Calculations on Zn2AuAgZr2 [P-6m2, No. 187] with SOGGA yield a bulk modulus B_0 of 130 GPa. Calculations on Zn6Ni3RhCo2 [Immm, No. 71] with PBEsol yield a bulk modulus B_0 of 183 GPa. Calculations on Mg2SrH6 [P-31m, No. 162] with PBEsol yield a bulk modulus B_0 of 38 GPa. Calculations on MgBa3O4 [Pm-3m, No. 221] with rigid-ion Morse (force field) yield a bulk modulus B_0 of 62 GPa. With SevenNet-0 (machine-learned potential), we obtain for Sr2SnF8 [C2/m] a bulk modulus B_0 of 52 GPa. With PET-OMat-S (machine-learned potential), we obtain for Nb2Ti2CN3 [Imm2, No. 44] a bulk modulus B_0 of 268 GPa. Calculations on SrNiCu2 [R3m] with PBEsol yield a bulk modulus B_0 of 69 GPa. Calculations on Ga3AlBa2O8 [P1, No. 1] with PBEsol yield a bulk modulus B_0 of 76 GPa. Calculations on Cu3Ni [Pmmm, No. 47] with PBEsol yield a bulk modulus B_0 of 181 GPa. Calculations on Y2PdSn3 [Cm] with MACE-MPA-0 (machine-learned potential) yield a bulk modulus B_0 of 67 GPa. Calculations on Sn3ZrSe8 [P2/m, No. 10] with rVV10 yield a bulk modulus B_0 of 34 GPa. With PBEsol, we obtain for YInNa2I6 [R3, No. 146] a bulk modulus B_0 of 14 GPa.